Calculated properties

HSE06-D3(BJ)//r²SCAN+rVV10 with a ωB97M-V cluster correction run on α-cristobalite SiO₂(101) surface with 4.9 single silanol groups/nm², reaction O-Zr(MeCp)2(OMe)* + NH3 → O-Zr(MeCp)2(NH2)* + MeOH (co-reactant's ligand exchange; following O-H* + Zr(MeCp)2Me(OMe) → O-Zr(MeCp)2(OMe)* + CH4; the grafted Zr is bonded to one O of the surface), A_cell = 1.63 nm² (remark: not checked against measurements) finished: E(pre-reaction complex) − E(surface) − E(gas-phase reactant) = -0.43 eV, reaction energy from separated reactants to separated products = 0.78 eV, ΔE_rxn from separated reactants to products still adsorbed on the surface = -0.05 eV, E_des of the gas-phase product = 0.82 eV
HSE06-D3(BJ)//r²SCAN+rVV10 with a ωB97M-V cluster correction run on Cl-terminated Ge(001)-(2×1) except at the reaction site, reaction Ge2H6(g) → Ge2H5* + H* (dissociative adsorption) at the two atoms of one dimer (bare Ge and bare Ge), in-plane supercell area 2.56 nm² (remark: not checked against measurements) finished: adsorption energy before reaction, E(adsorbed) − E(separated) = -0.91 eV, ΔE_rxn from the separated reactants to the product = -2.05 eV